Q: What does r²SCAN give for the Al2Zr3(100) surface (No. 136) (outermost layer half a layer of Zr, subsurface 2 Al)?
A: The directionally averaged tensile surface stress is 1.3 N/m.

Task: estimate the r²SCAN result for the (0001) surface of TlBe2(BO3)F2 (R32) (ending in half a plane of Tl over F, from the bulk band edges).
Answer: IP 6.17 eV